Formula; Symmetry; Case; Functional; Remark; Result
MgHg2CdS4; I-42m; -; DD-r2SCANH with spin-orbit coupling; -; theoretical band-gap energy 2.05 eV
Tm2Ir2Cu; Immm; (101) surface; DFT-r2SCAN; -; surface energy per unit area 1.63 J m-2
Mg18Hg17ZnS36; C2; -; r2SCANh; -; "mass density 4.88 g/cm^3; energy above the lowest-energy combination of other phases 34 meV per atom"
PdAsSe; P213; (100) surface; the study of adsorption in HSE06+D4 (starting from r2SCAN's structures); -; "ΔE_ads(OH) at the HSE06-D4 level 0.12 eV; adsorption energy ΔE_O calculated with HSE06+D4 1.53 eV; HSE06-D4 adsorption energy of O relative to that of OH 1.40 eV"
Fe2Pt; I41/amd; cobalt interstitial (Co_i); DFT-r2SCAN; with the framework broken; binding energy of an extra cobalt atom to the host lattice -1.97 eV
DyEr6S8; Fm-3m; -; DFT-r2SCAN; -; V/N 21.4 Å³/atom
Sc5Ge4; Pnma; (101) facet; DFT-PBEsol; -; surface energy per unit area 1.37 J m-2
ZrFeSi; Pnma; (102) facet; r2SCAN+rVV10; -; surface energy per unit area 2.68 J m-2
Ga2SbAs; I-42d; (110) surface; DFT-r2SCAN; -; non-dissociative CH4 adsorption energy with the r2SCAN functional -0.08 eV
Y4GeN3; P63/mmc; -; DFT-r2SCAN; -; V/N 16.9 Å³/atom
MnFeSn4; I422; -; DFT-r2SCAN; -; "Wulff shape elongation 1; flatness of the minimum-surface-energy crystal shape 1.09; fraction of the Wulff shape covered by the predominant {hkl} family 42 %; mean specific surface energy of the Wulff polyhedron 0.734 J m-2; nanoparticle formation energy (size 5 nm) 0.189 eV per atom; sphericity of the Wulff shape 0.93"
Zr2GaN; P63/mmc; -; DFT-r2SCAN; -; "mass density 6.86 g/cm^3; energy above the lowest-energy combination of other phases 70 meV per atom; E_coh 6.01 eV per atom; density of states at the Fermi level 0.34 per eV per atom"
Ga2TeSe2; Cc; -; r2SCAN+rVV10; -; ΔE_f -0.57 eV per atom
MnRh2Se4; C2/m; -; r2SCAN+rVV10; -; magnetization M 0.00 μB/atom
Ag2CdSiS4; Pc; -; DFT-r2SCAN; -; ΔE_f -0.58 eV per atom
OsSbSe; P21/c; -; derived from a search for surface states (r2SCAN); may differ on a face or cut of like energy; fraction of the bulk semilocal band gap retained at the surface 27 %